{"compound": "TiCl4", "space_group": "P21/c", "method": "r2SCAN+rVV10//rev-vdW-DF2", "remark": "not checked against measurements; has imaginary modes", "ΔHf(298 K) from Ti(s) and Cl2(g, 1 bar), harmonic approximation [eV per atom]": -1.870}
{"compound": "the aqueous equilibrium [MoO2(OH)2(H2O)] + C3H4O4 ⇌ [MoO2(C3H3O4)(OH)(H2O)] + H2O", "system": "ligand, in any protonation state: malonate", "method": "PBE0-D3(BJ)/SMD//B3LYP-D4 with no outer waters", "remark": "not checked against measurements, and ωB97M-V/SMD's mean absolute error on binding constants is 8.1 log units", "log10 equilibrium constant (25 °C)": -0.7}
{"compound": "amorphous In-Ga-Zn-O (In:Ga:Zn = 2:3:1)", "system": "O atom (neighbours Ga at 1.88 Å (which has 5 O), Ga at 1.89 Å (4 O), Zn at 2.10 Å (4 O), Zn at 2.12 Å (6 O)), pristine structure from quench run 1", "method": "LAK ΔSCF on r2SCAN geometries", "remark": "not checked against measurements; a learned potential made the glass", "O 1s core-level binding energy shift relative to the O average in the defect-free film [eV]": -0.11}
{"compound": "*SiICH3 → *CH3 + *SiI on the Si-terminated (112) facet of tetragonal-phase WSi2", "method": "rev-vdW-DF2", "remark": "the surface itself rearranges; a much lower path may exist", "breaking C-Si bond distance at the TS [angstrom]": 2.11, "modulus of the imaginary harmonic frequency of the transition structure on a rigid slab [1/cm]": 101, "q_ads(TS), net Bader charge [e]": -0.29, "ZPE correction to the forward barrier [eV]": -0.05}